Calculated properties

* BiLaNa2Se4 (P2/m, monoclinic): PBEsol static ε_r 26
* PdPt3 (I4/mmm, tetragonal): PBEsol volume per atom 15 A^3/atom
* RbK3Zn2As2H2 (Pm), -2.4% uniaxial strain along [001]: r2SCAN elastic strain energy 1.085 meV/atom, uniaxial stress (tension positive) -0.544 GPa
* Th3Te3H3IBr2 (Cm): rVV10 formation energy -1.3 eV atom⁻¹
* Pt3Au5 (P4/mmm, tetragonal): vdW-DF3-opt2 formation energy 0.0 eV atom⁻¹
* HgSnS2 (P3m1, trigonal), under uniaxial strain of +0.5% in the [11-20] direction: HSE06 (remark: doubtful: two programs disagree under PBEsol) lattice parameter c 10.53 Å
* Cd3Sn2SSe4 (Imm2, orthorhombic): r2SCAN lowest optical phonon frequency at Γ (imaginary shown as negative) 16.62 cm⁻¹, average ε_∞ 6.021, n_∞ (orientational average) 2.454
* MnAgO2 (P2/c, monoclinic): HSE06 highest spin magnetic moment among all atomic sites 3.550 μB
* In2Ga2AsSb3 (R3m, rhombohedral): PBEsol volume per atom 30 A^3/atom
* SnSrBa2O (P4/mmm, tetragonal): HISS volume per atom 31 A^3/atom
* CdGeAsSb (Cc, monoclinic), +2% (100) biaxial strain: LDA (remark: without LO-TO splitting) maximum zone-center phonon frequency (no LO-TO splitting) 241 cm⁻¹
* Pt6TiIn (P4/mmm, tetragonal): HSE06 DOS near E_F (about ±0.2 eV) 0.436 states/eV per atom, G_VRH 86.41 GPa, Young's modulus (Voigt–Reuss–Hill average) 231.1 GPa, single-crystal elastic constant C11 317.9 GPa, single-crystal elastic constant C12 194.6 GPa, single-crystal elastic constant C13 197.3 GPa